DFT results

Calculations on CsB9H14 (space group P-1) with r2SCAN yield an elastic constant C24 of 1.5 GPa, an elastic constant C25 of -0.6 GPa, an elastic constant C26 of -3.2 GPa, an elastic constant C34 of -1.7 GPa, an elastic constant C35 of 0.0 GPa and an elastic constant C36 of -1.0 GPa.
Calculations on Y2ScHfN4 (space group P2/m) with r2SCAN yield an elastic constant C11 of 404 GPa, an elastic constant C12 of 101 GPa, an elastic constant C13 of 106 GPa, an elastic constant C22 of 406 GPa, an elastic constant C23 of 107 GPa and an elastic constant C33 of 420 GPa.
Calculations on La5ON4 (space group Immm) with r2SCAN yield an elastic constant C11 of 225 GPa, an elastic constant C12 of 83.1 GPa, an elastic constant C13 of 86.4 GPa, an elastic constant C22 of 230 GPa, an elastic constant C23 of 83.8 GPa and an elastic constant C33 of 218 GPa.
With r2SCAN, we obtain for Y3CBi (space group Cmcm) an elastic constant C44 of 54.0 GPa, an elastic constant C55 of 57.0 GPa and an elastic constant C66 of 52.3 GPa.
Calculations on W2Ga2Al7 (space group C2/m) with r2SCAN yield an elastic constant C11 of 155 GPa, an elastic constant C12 of 89.3 GPa, an elastic constant C13 of 103 GPa, an elastic constant C22 of 227 GPa, an elastic constant C23 of 90.5 GPa and an elastic constant C33 of 167 GPa.
With r2SCAN+rVV10, we obtain for C40H24N2Ni2O10 (space group P-1) an elastic constant C11 of 23.3 GPa, an elastic constant C12 of 12.2 GPa, an elastic constant C13 of 20.9 GPa, an elastic constant C22 of 11.8 GPa, an elastic constant C23 of 10.8 GPa and an elastic constant C33 of 52.3 GPa.
With r2SCAN+U, we obtain for Sr2Ni(SeO3)3 (space group P-1) an elastic constant C45 of -5.5 GPa, an elastic constant C46 of -1.2 GPa and an elastic constant C56 of -2.7 GPa.
Calculations on InGaF4 (space group Cmcm) with r2SCAN (remark: elastically unstable) yield an elastic constant C44 of 18.3 GPa, an elastic constant C55 of 23.1 GPa and an elastic constant C66 of -13.0 GPa.